Computed values

an Cu atom dissolved interstitially in amorphous GeO2 (+2 charge state, Fermi level at the middle of the gap, averaged over supercells using the most stable site in each) was studied in r2SCAN+rVV10 on r2SCAN geometries (remark: not checked against measurements; a learned potential made the glass), where its formation energy with μ_Cu = E(bulk Cu) equals 1.09 eV and its solution energy relative to a free Cu atom equals -3.04 eV.
Within HSE06, Sb on Al's site in zinc-blende AlAs (space group F-43m) (neutral) (remark: from a small supercell, whose images affect the defect strongly; the force constants are rough) is found to have a spring constant along the Sb–As axis for each of the 4 nearest As atoms of 4.6 eV/Å².
O vacancy in the vicinity of the a-InGaZnO4/a-Al2O3 interface (2.5 Å into the amorphous InGaZnO4 from interface 2, total charge +2, reaction: H in the O vacancy + H on a nearby anion → the vacancy + H2) was studied in r2SCAN + transition-state theory with a kT/h prefactor (remark: one path at one site in one model; an end point may not be fully relaxed; the reactants have a lower arrangement; not checked against measurements), where its base-10 logarithm of the zero-point-corrected forward rate in s⁻¹ at 125 °C equals 1.9 and its base-10 logarithm of the zero-point-corrected forward rate in s⁻¹ at 400 °C equals 6.6.
Within CCSD(T)//ωB97X-D3(BJ), the gas-phase dissociative electron attachment e⁻ + PbBr → Pb + Br⁻ (remark: not checked against measurements; an atom's spin-orbit lowering may be too small) is found to have an E_th (thermochemical, 0 K) of -0.50 eV.